Calculated properties

Crystal, Space group, Case, Method, Result
TiNbAs, P4/nmm, on the lattice of TiNbSb, r2SCAN meta-GGA, N(E) within ~0.2 eV of E_F 0.659 states/eV per atom
CoRu8, I4/mmm, on the lattice of CoNi8, HSE06 hybrid DFT, N(E) within ~0.2 eV of E_F 0.635 states/eV per atom
tetragonal Ta₃Au₅, "P4/mmm, tetragonal", -, BEEF-vdW, N(E) within ~0.2 eV of E_F 0.772 states/eV per atom
monoclinic Co₃PtGe₄, "C2/m, monoclinic", constrained to the Co₃NiGe₄ lattice, GGA-PBEsol, N(E) within ~0.2 eV of E_F 0.458 states/eV per atom; shear modulus (VRH average) 91.62 GPa; polycrystalline Young's modulus (Hill) 241.5 GPa; Poisson's ratio (Voigt–Reuss–Hill average) 0.318; v_L (polycrystal) 5.672 km/s; S-wave velocity of the polycrystalline material 2.930 km/s
rhombohedral V₂Fe₂Co₃, "R3m, rhombohedral", constrained to the Mn₂Fe₂Co₃ lattice, GGA-PBEsol, N(E) within ~0.2 eV of E_F 1.478 states/eV per atom; spin polarization P close to the Fermi level 0.95 %; max. atomic spin moment m_s 1.909 Bohr magnetons
monoclinic Pt₃PdGe₄, "Pm, monoclinic", -, HSE06 hybrid DFT, N(E) within ~0.2 eV of E_F 0.232 states/eV per atom
rhombohedral ordered AlP₀.₈As₀.₂, "R-3m, rhombohedral", -, r2SCAN meta-GGA, N(E) within ~0.2 eV of E_F 0.260 states/eV per atom; shear modulus (VRH average) 61.32 GPa; polycrystalline Young's modulus (Hill) 153.9 GPa; elastic modulus C11 186.7 GPa; elastic modulus C12 64.40 GPa; elastic modulus C13 65.34 GPa
trigonal CaCd₅As₄, "P-3m1, trigonal", -, DFT-LDA, N(E) within ~0.2 eV of E_F 0.182 states/eV per atom
hexagonal InP (indium phosphide), "P6₃/mmc, hexagonal", -, AM05, N(E) within ~0.2 eV of E_F 0.356 states/eV per atom; ⟨v_F⟩ 6.580 10⁵ m/s
monoclinic WPt₂Se₃Te₃, "Cm, monoclinic", at p = 4 GPa, optB88-vdW, N(E) within ~0.2 eV of E_F 0.619 states/eV per atom
In2CuTiS4, Amm2, -, TASK, N(E) within ~0.2 eV of E_F 0.529 states/eV per atom
orthorhombic InZrSc₅Sn, "Amm2, orthorhombic", -, r2SCAN+rVV10, N(E) within ~0.2 eV of E_F 1.502 states/eV per atom
tetragonal Mn₂Fe₃Co₅, "P4/mmm, tetragonal", -, GGA-PBEsol, N(E) within ~0.2 eV of E_F 1.381 states/eV per atom; shear modulus (VRH average) 147.3 GPa; polycrystalline Young's modulus (Hill) 358.0 GPa; elastic modulus C11 473.2 GPa; elastic modulus C12 17.58 GPa; elastic modulus C13 139.5 GPa
monoclinic Bi₂RuTiO₆, "C2/m, monoclinic", -, AM05, N(E) within ~0.2 eV of E_F 0.353 states/eV per atom
rhombohedral NiCuH₆, "R-3, rhombohedral", -, r2SCAN meta-GGA, N(E) within ~0.2 eV of E_F 0.138 states/eV per atom
tetragonal Co₅Al₄Ge, "P4/mmm, tetragonal", -, PBEsol+SOC, N(E) within ~0.2 eV of E_F 0.511 states/eV per atom; max. atomic spin moment m_s 0.546 Bohr magnetons; maximum absolute m_orb over all atomic sites 0.020 Bohr magnetons
monoclinic RePtS₂Se₂, "Cm, monoclinic", constrained to the TaPtS₂Se₂ lattice, HSE06+D3(BJ), N(E) within ~0.2 eV of E_F 0.454 states/eV per atom
tetragonal Sc₅PdGa₄, "P4/mmm, tetragonal", -, WC, N(E) within ~0.2 eV of E_F 0.435 states/eV per atom
rhombohedral InAl₄N₂As₃, "R3m, rhombohedral", -, r2SCAN meta-GGA, N(E) within ~0.2 eV of E_F 0.067 states/eV per atom
Pt2NiCu3, C2/m, -, TASK, N(E) within ~0.2 eV of E_F 0.498 states/eV per atom
rhombohedral TiPt₂Al₄, "R-3m, rhombohedral", -, WC, N(E) within ~0.2 eV of E_F 0.559 states/eV per atom; spin polarization P close to the Fermi level 55.77 %; max. atomic spin moment m_s 0.555 Bohr magnetons
tetragonal Ti₂Rh, "I4/mmm, tetragonal", "ε = +3% along [001], all other strain components zero", DFT-LDA, N(E) within ~0.2 eV of E_F 0.510 states/eV per atom; ⟨v_F⟩ 3.901 10⁵ m/s
trigonal W₂TiSe₄Te₂, "P3m1, trigonal", -, r2SCAN+rVV10, N(E) within ~0.2 eV of E_F 0.304 states/eV per atom
orthorhombic Ba₂Ni₂Al, "Immm, orthorhombic", constrained to the Ca₂Ni₂Al lattice, r2SCAN meta-GGA, N(E) within ~0.2 eV of E_F 0.650 states/eV per atom
hexagonal In₂SnC, "P6₃/mmc, hexagonal", -, HSE06 hybrid DFT, N(E) within ~0.2 eV of E_F 0.180 states/eV per atom
tetragonal SrRh₄P₃, "P4/mmm, tetragonal", -, MS-PBEl, N(E) within ~0.2 eV of E_F 0.325 states/eV per atom
orthorhombic CuAlSe₂ (copper aluminum diselenide), "Pmn2₁, orthorhombic", -, WC, N(E) within ~0.2 eV of E_F 0.022 states/eV per atom
tetragonal Sc₅Co₄Pd, "P4/mmm, tetragonal", -1% (001) biaxial strain, r2SCAN meta-GGA, N(E) within ~0.2 eV of E_F 0.417 states/eV per atom; direction-averaged in-plane stress σ_ip (positive for tension) -2.280 GPa
orthorhombic Nb₅Pb, "Cmmm, orthorhombic", "(010)-plane biaxial strain: +1%, cell clamped out of plane", HSE06 hybrid DFT, N(E) within ~0.2 eV of E_F 0.637 states/eV per atom; total energy per atom referenced to zero strain 4.365 meV atom⁻¹; direction-averaged in-plane stress σ_ip (positive for tension) 3.622 GPa
tetragonal LaCo₂B₂, "I4/mmm, tetragonal", +3% axial strain in the [001] direction, GGA-PBEsol, N(E) within ~0.2 eV of E_F 0.464 states/eV per atom; total energy per atom referenced to zero strain 5.592 meV atom⁻¹; uniaxial stress (tension positive) 4.562 GPa
orthorhombic MnFe, "Pmma, orthorhombic", -, DFT-LDA, N(E) within ~0.2 eV of E_F 1.165 states/eV per atom; ⟨v_F⟩ 3.131 10⁵ m/s
rhombohedral IrPtGe₂Si₂, "R-3m, rhombohedral", -, GGA-PBEsol, N(E) within ~0.2 eV of E_F 0.213 states/eV per atom